Simulation summary

Within MEAM (force field), MnFe5 (P-3m1) (-1.5% biaxial strain in the (0001) plane) is found to have a strain energy per atom of 5.858 meV per atom and an average in-plane normal stress (+ tensile, − compressive) of -5.428 GPa. Within PET-OMat-S (machine-learned potential), Pd2GeSi (P2_1/m) (+2.4% biaxial strain in the (001) plane) is found to have a strain energy per atom of 9.312 meV per atom and an average in-plane normal stress (+ tensile, − compressive) of 3.770 GPa. Mo2Se3Te (P3m1) (-2% biaxial strain in the (0001) plane) was studied in PBE+D3(BJ), where its strain energy per atom equals 11.45 meV per atom and its average in-plane normal stress (+ tensile, − compressive) equals -4.427 GPa. Within DFT (PBE), Sc2AgGeN4 (P-6m2) (+1.5% shear strain between [0001] and [11-20]) is found to have a strain energy per atom of 0.597 meV per atom and a shear component of the stress tensor of 0.953 GPa. Within PET-MAD-S 1.6 (machine-learned potential), MgCuZn (Imma) (+1.6% biaxial strain in the (001) plane) is found to have a strain energy per atom of 3.541 meV per atom and an average in-plane normal stress (+ tensile, − compressive) of 2.311 GPa. Within rev-vdW-DF2, SnPb4SSe4 (I4mm) (+0.5% uniaxial strain along [100]) is found to have a strain energy per atom of 0.112 meV per atom and a σ_uniaxial (tensile > 0) of 0.242 GPa. Within PET-MAD-S 1.6 (machine-learned potential), AlSc2N3 (Immm) (+0.5% uniaxial strain along [001]) is found to have a strain energy per atom of 0.371 meV per atom and a σ_uniaxial (tensile > 0) of 2.235 GPa. Within PET-OMAD-S (machine-learned potential), YCu4Al8 (I4/mmm) (+3% biaxial strain in the (001) plane) is found to have a strain energy per atom of 14.35 meV per atom and an average in-plane normal stress (+ tensile, − compressive) of 4.917 GPa. Within MACE-MPA-0+D3(BJ) (machine-learned potential), a sheet of CoNbS4 (+0.5% uniaxial strain along a shortest lattice vector) is found to have a strain energy per atom of 0.264 meV per atom and an in-plane uniaxial stress (+ tensile, − compressive) of 0.564 N/m. MgZn3O4 (Amm2) (-1% uniaxial strain along [100]) was studied in rigid-ion Morse (force field), where its strain energy per atom equals 0.371 meV per atom and its σ_uniaxial (tensile > 0) equals -0.978 GPa. InGaN2 (P3m1) (-1% biaxial strain in the (0001) plane) was studied in DFT (PBEsol), where its strain energy per atom equals 2.948 meV per atom and its average in-plane normal stress (+ tensile, − compressive) equals -3.113 GPa. Cs2IBr (Fm-3m) (-1.6% biaxial strain in the (001) plane) was studied in SevenNet-0 (machine-learned potential), where its strain energy per atom equals 0.746 meV per atom and its average in-plane normal stress (+ tensile, − compressive) equals -0.187 GPa.